Calculated properties

| Compound | Case | Method | Remark | ⁷¹Ga quadrupole coupling C_Q (eQV_zz/h) [MHz] | Quadrupolar asymmetry parameter ηQ |
|---|---|---|---|---|---|
| InGaZnO4 with an amorphous structure | Ga atom (with a share of the trapped electrons; neighbours O at 1.87, 1.93, 1.97 and 2.28 Å; nearest metal Ga at 2.51 Å; 1.59 Å from the defect) at an O vacancy (charge 0; the missing O was bonded to 1 In and 2 Ga; nearest metals Ga at 1.6 Å, Ga at 1.8 Å, In at 2.3 Å, Zn at 2.9 Å and Zn at 3.0 Å) | r²SCAN | such values missed their lab check; a learned potential made the glass | -23.8 | 0.61 |